When Hg3Be2S4Se [Imm2, No. 44] is calculated with DFT-r2SCAN, the CBM effective mass is 0.13 m₀.
We ran PBEsol+DMFT on ordered Ni2Si0.5Ge0.5 [Pmn21, No. 31] and found that its maximum PM-phase persistent d-shell moment is 0.039 μ_B, its largest unscreened (instantaneous) d-shell local moment is 0.975 μ_B and its quasiparticle mass enhancement is 1.249.
When ordered SnS0.75Se0.25 [Amm2, No. 38] is calculated with rev-vdW-DF2, the volume per atom is 25 Å3/atom.
When Mg2CdY3Cu3 [Amm2] (-2.25% biaxial strain in the (001) plane) is calculated with r²SCAN+D3(BJ)-ATM, the electronic density of states near the Fermi level (within about 0.2 eV) is 0.730 states/eV per atom, the strain energy Es is 7.647 meV atom⁻¹ and the average in-plane stress (σxx + σyy)/2 (tensile > 0) is -2.552 GPa.